Computed values

WNiRh in Amm2, 1 + 1 superlattice by r²SCAN -> mass density 14.30 g/cm3, average nearest-neighbor distance 2.618 Å, a-axis lattice constant 4.261 Å, cell length b 2.709 Å, unit-cell parameter c 13.89 Å, Rh–neighbour distance averaged over the 12 closest atoms 2.677 Å
Ga₂K₂O₂TeS in Pmm2, 1 + 1 superlattice by r²SCAN (remark: doubtful: the k-mesh, or the interpolation on it, may be too coarse) -> near-Fermi-level density of states (DOS, window half-width ≈ 0.4 eV) 0.144 states/eV per atom